First-principles data

KYP2O7 in No. 63 by DFT (r2SCAN) → slope of Eg versus pressure 86.4 meV/GPa, theoretical band gap volume deformation potential -3.36 eV, theoretical hydrostatic deformation potential of the lowest direct gap (dE/d ln V) -3.36 eV, incompressibility K 38.8 GPa
ScGa2 in No. 74 by DFT (r2SCAN) → real part ε1 of the complex permittivity for 633 nm light 7.1, imaginary permittivity ε″ at 633 nm 21
Ni2Ir in No. 12 by DFT (r2SCAN) → free-carrier plasma frequency 4.48 eV, rms band velocity at the Fermi level 2.94 ×10⁵ m/s, resistivity–mean free path product (ρλ) 8.64 ×10⁻¹⁶ Ω m², ħω_p,min 3.43 eV, largest intraband plasma frequency 5.75 eV, best-axis ρλ 5.55 ×10⁻¹⁶ Ω m²
MgGaAl4 in Cmmm by DFT (r2SCAN) → gallium 4s occupation number per atom 1.3, EF-referenced center of mass of the occupied Ga 4s partial DOS -5.83 eV, gallium 4p occupation number per atom 2.4, EF-referenced center of mass of the occupied Ga 4p partial DOS -3.63 eV, aluminum 3p occupation number per atom 2.2, EF-referenced center of mass of the occupied Al 3p partial DOS -4.29 eV
CeBrCl3 in C2/m by r2SCAN+rVV10 shifted to the HSE06 gap → zero-frequency electronic refractive index 2.35, electronic part of the relative permittivity (εel) 5.50, RI at 589 nm 3.17, long-wavelength Δn 0.227, Δn(589 nm) 0.609, optical absorption edge at 1 μm⁻¹ (direct transitions only) 1.90 eV
KPuVCl6 in P-31c by r2SCAN+U+rVV10 shifted to the HSE06 gap → ordinary-ray index of refraction at a wavelength of 589 nm 1.78, real part of the refractive index for E ∥ c at 589 nm 1.70
Sr2PtP2 in No. 12 by DFT (r2SCAN) → platinum 5d occupation number per atom 9.1, EF-referenced center of mass of the occupied Pt 5d partial DOS -3.66 eV, phosphorus 3p occupation number per atom 4.3, EF-referenced center of mass of the occupied P 3p partial DOS -2.83 eV
Sc10In3Te3 in P-62m by DFT (r2SCAN) → average net Bader charge per Sc atom 1.24 e, average net Bader charge per In atom -2.29 e, average net Bader charge per Te atom -1.85 e
Pt(NH3)4Cl2 in No. 139 by r2SCAN+rVV10 → mn* parallel to the (001) plane 0.54 m_0, electron mass parallel to the c-axis 0.78 m_0
Sc2AuGa in No. 225 by DFT (r2SCAN) → small-sphere absorption in water over the 400–700 nm range 16 μm²/μm³, small-sphere absorption in water over the 700–1350 nm range 9.3 μm²/μm³
Tl4CdU3O12 in No. 229 by DFT (r2SCAN) → electron band mass 6.00 m_0
AgCrIrO6 in No. 163 by DFT (r2SCAN) → minimum Cr–O interatomic distance 1.88 angstrom, minimum Ir–O interatomic distance 1.92 angstrom, minimum Ag–O interatomic distance 2.28 angstrom